{"formula": "cubic GaN(110) deposited on rhombohedral Bi₂Te₃(0001)", "xc": "r2SCAN+rVV10 with HSE06 band edges", "valence offset (film less substrate) [eV]": -0.90, "conduction offset (film less substrate) [eV]": 2.02}
{"formula": "6H SiC(0001)B deposited on cubic GaN(111)A", "xc": "r2SCAN+rVV10 with HSE06 band edges", "valence offset (film less substrate) [eV]": 0.86, "conduction offset (film less substrate) [eV]": 0.77}
{"formula": "cubic PbSe(100) deposited on stannite-type Cu₂CdGeTe₄(001)", "xc": "r2SCAN+rVV10 with HSE06 band edges", "remark": "this method missed its lab check", "valence offset (film less substrate) [eV]": -0.21, "conduction offset (film less substrate) [eV]": -0.51}
{"formula": "cubic antiperovskite Sr₃BiN(110) deposited on monoclinic ZrSe₃(001)", "xc": "r2SCAN+rVV10 with HSE06 band edges", "remark": "this method missed its lab check", "valence offset (film less substrate) [eV]": 0.74, "conduction offset (film less substrate) [eV]": 0.38}
{"formula": "tetragonal ZnSnAs₂(101) deposited on tetragonal AgInSe₂(101), lattice match 2", "xc": "r2SCAN+rVV10", "remark": "this method missed its lab check", "valence offset (film less substrate) [eV]": 0.28, "conduction offset (film less substrate) [eV]": 0.21}
{"formula": "cubic CuCl(110) deposited on cubic Si(110), lattice match 2", "xc": "r2SCAN+rVV10 with dielectric-dependent hybrid r2SCAN band edges", "remark": "this method missed its lab check", "valence offset (film less substrate) [eV]": -0.41}
{"formula": "orthorhombic FeSe₂(101) deposited on tetragonal AlInAs₂(001) [zincblende (100)]", "xc": "r2SCAN+rVV10 with HSE06 band edges", "valence offset (film less substrate) [eV]": 0.32, "conduction offset (film less substrate) [eV]": 0.47}
{"formula": "palmierite-type Ba₃P₂O₈(0001) deposited on cubic InSb(111)A", "xc": "r2SCAN+rVV10 with HSE06 band edges", "valence offset (film less substrate) [eV]": -2.61, "conduction offset (film less substrate) [eV]": 4.38}
{"formula": "chalcopyrite MgGeAs₂(001) deposited on tetragonal AlInAs₂(001) [zincblende (100)]", "xc": "r2SCAN+rVV10", "remark": "not checked against measurements", "valence offset (film less substrate) [eV]": 0.01, "conduction offset (film less substrate) [eV]": 0.09}
{"formula": "I4/mmm BaO2(001) on R-3m Bi2Te3(0001)", "xc": "r2SCAN+rVV10 with HSE06 band edges", "valence offset (film less substrate) [eV]": -0.40, "conduction offset (film less substrate) [eV]": 3.37}
{"formula": "rhombohedral YOF(0001) deposited on cubic Si(111)", "xc": "r2SCAN+rVV10 with HSE06 band edges", "remark": "this method missed its lab check", "valence offset (film less substrate) [eV]": -2.18, "conduction offset (film less substrate) [eV]": 3.36}
{"formula": "tetragonal BaTiO₃(100) deposited on monoclinic Y₂Si₂O₇(110)", "xc": "r2SCAN+rVV10 with HSE06 band edges", "valence offset (film less substrate) [eV]": 0.72, "conduction offset (film less substrate) [eV]": -2.61}
{"formula": "orthorhombic ZnAs(100) deposited on eulytine-type Bi₄Ge₃O₁₂(100)", "xc": "r2SCAN+rVV10 with HSE06 band edges", "valence offset (film less substrate) [eV]": 2.37, "conduction offset (film less substrate) [eV]": -1.17}
{"formula": "monoclinic HfSe₃(001) deposited on rhombohedral GeTe(112̄0)", "xc": "r2SCAN+rVV10 with HSE06 band edges", "remark": "this method missed its lab check", "valence offset (film less substrate) [eV]": -0.55}
{"formula": "tetragonal HgCdTe₂(001) [zincblende (100)] deposited on orthorhombic Ca₂Si(100)", "xc": "r2SCAN+rVV10 with HSE06 band edges", "remark": "this method missed its lab check", "valence offset (film less substrate) [eV]": -0.31, "conduction offset (film less substrate) [eV]": -0.61}
{"formula": "C2/m BiSe2(100) on P4mm BaTiO3(100)", "xc": "r2SCAN+rVV10 with HSE06 band edges", "valence offset (film less substrate) [eV]": 2.44, "conduction offset (film less substrate) [eV]": -0.14}
{"formula": "tetragonal CdSnAs₂(100) deposited on chalcopyrite MgGeAs₂(001)", "xc": "r2SCAN+rVV10 with HSE06 band edges", "remark": "not checked against measurements", "valence offset (film less substrate) [eV]": 0.29}
{"formula": "trigonal Te(101̄0) deposited on SiO₂(100) [I4̄2d]", "xc": "r2SCAN+rVV10 with HSE06 band edges", "valence offset (film less substrate) [eV]": 4.97, "conduction offset (film less substrate) [eV]": -2.50}
{"formula": "tetragonal CdZnTe₂(100) [zincblende (110)] deposited on orthorhombic LaYO₃(001)", "xc": "r2SCAN+rVV10 with HSE06 band edges", "valence offset (film less substrate) [eV]": 1.95, "conduction offset (film less substrate) [eV]": -2.81}
{"formula": "hexagonal CdS(101̄0) deposited on hexagonal InN(0001)A", "xc": "r2SCAN+rVV10 with HSE06 band edges", "valence offset (film less substrate) [eV]": -0.57, "conduction offset (film less substrate) [eV]": 0.94}
{"formula": "orthorhombic Sr₂Si(001) deposited on orthorhombic LaAsTe(100)", "xc": "r2SCAN+rVV10 with HSE06 band edges", "remark": "this method missed its lab check", "valence offset (film less substrate) [eV]": -0.12}
{"formula": "tetragonal CdZnTe₂(112) [zincblende (110)] deposited on SiO₂(100) [I4̄2d]", "xc": "r2SCAN+rVV10 with HSE06 band edges", "valence offset (film less substrate) [eV]": 4.46, "conduction offset (film less substrate) [eV]": -1.84}
{"formula": "cubic GaAs(100) deposited on tetragonal ZnGeAs₂(100), lattice match 2", "xc": "r2SCAN+rVV10", "remark": "not checked against measurements", "valence offset (film less substrate) [eV]": -0.15, "conduction offset (film less substrate) [eV]": 0.18}
{"formula": "tetragonal Ga₂AsP(001) [zincblende (100)] deposited on orthorhombic Bi₂GeO₅(100)", "xc": "r2SCAN+rVV10 with HSE06 band edges", "remark": "this method missed its lab check", "valence offset (film less substrate) [eV]": 2.53, "conduction offset (film less substrate) [eV]": 0.86}
{"formula": "R-3 Ba2BiSbO6(01-12) on I-42d MgGeAs2(001)", "xc": "r2SCAN+rVV10 with HSE06 band edges", "valence offset (film less substrate) [eV]": -1.27, "conduction offset (film less substrate) [eV]": -0.19}
{"formula": "tetragonal Ga₂AsP(001) [zincblende (100)] deposited on tetragonal ZnGeAs₂(100), lattice match 3", "xc": "r2SCAN+rVV10", "remark": "not checked against measurements", "valence offset (film less substrate) [eV]": -0.29, "conduction offset (film less substrate) [eV]": 0.50}
{"formula": "P63/mmc CuScO2(11-20) on P-4m2 AlInP2(001) [zincblende (100)]", "xc": "r2SCAN+rVV10 with HSE06 band edges", "remark": "this method missed its lab check", "valence offset (film less substrate) [eV]": -1.19, "conduction offset (film less substrate) [eV]": 0.27}
{"formula": "P63/mmc MoS2(0001) on Cmc21 Si2N2O(100)", "xc": "r2SCAN+rVV10 with HSE06 band edges", "valence offset (film less substrate) [eV]": 2.32, "conduction offset (film less substrate) [eV]": -2.89}
{"formula": "orthorhombic MgB₇(001) deposited on rhombohedral Bi₂GeTe₄(0001)", "xc": "r2SCAN+rVV10 with HSE06 band edges", "remark": "this method missed its lab check", "valence offset (film less substrate) [eV]": -0.27, "conduction offset (film less substrate) [eV]": 1.77}
{"formula": "cubic CaS(100) deposited on tetragonal FeGa₃(001)", "xc": "r2SCAN+rVV10 with HSE06 band edges", "valence offset (film less substrate) [eV]": -1.54, "conduction offset (film less substrate) [eV]": 0.95}
{"formula": "tetragonal AgInS₂(101) deposited on tetragonal CdGeAs₂(101), lattice match 2", "xc": "r2SCAN+rVV10 with dielectric-dependent hybrid r2SCAN band edges", "remark": "this method missed its lab check", "valence offset (film less substrate) [eV]": -0.66, "conduction offset (film less substrate) [eV]": 0.64}
{"formula": "tetragonal CdGeAs₂(101) deposited on tetragonal AgAlSe₂(101), lattice match 2", "xc": "HSE06 hybrid DFT", "remark": "this method missed its lab check", "valence offset (film less substrate) [eV]": 0.68}